Simulation summary

formula & symmetry & theory & formation energy from the elements [eV/atom] \\
\hline
Cr2CGe MAX phase & P63/mmc & PET-OMat-S (machine-learned potential) & -0.13 \\